Computed values

[r2SCAN+rVV10] CsIn3F6 (Fm-3m, #225): net moment = 0.0 μB per atom
[DFT (r2SCAN)] Pm2GeO5 (P21/c, #14) (remark: 4f moments left out): net moment = 0.0 μB per atom
[DFT (r2SCAN)] WAlB (Cmcm): net moment = 0.0 μB per atom
[DFT (r2SCAN)] PrRe4Si2 (Cmmm, #65) (remark: 4f moments left out): net moment = 0.0 μB per atom